DFT results

| formula | symmetry | case | method | remark | surface energy per unit area [J/m²] |
|---|---|---|---|---|---|
| (100) RbLiWO4 surface | I-4 | 8.6 Å film | r2SCAN meta-GGA | - | 0.34 |
| (110) Ni3Cu surface | P4/mmm | 5.2 Å film | MEAM (force field) | - | 1.75 |
| (110) MnFe2Co3 surface | P4/mmm | 8.0 Å film | DFT (PBEsol) | - | 2.77 |
| (110) PtAg2Cu3 surface | Pmmm | 6.6 Å film | rMS-RPBEl | doubtful: it includes the strain energy of another functional's geometry | 1.08 |